DFT results

Compound, Symmetry, Theory, Bulk modulus [GPa]
Cs-K-Au compound Cs4K2Au, "I4/mmm, #139", r2SCAN, 3
Fe2ThSiC, "Cmcm, #63", r2SCAN+rVV10, 148
Gd2AsI2, "P-3m1, #164", r2SCAN+rVV10, 30
V-W compound VW3, "Fm-3m, #225", r2SCAN, 291
K2Pd3Te4 (potassium palladium telluride), "Fmmm, #69", r2SCAN+rVV10, 23
Zr6NiTe2 (zirconium nickel telluride), "P-62m, #189", r2SCAN, 121
TbBr, R-3m, r2SCAN+rVV10, 29
Al15CoSb12As4, "R3m, #160", r2SCAN+rVV10, 61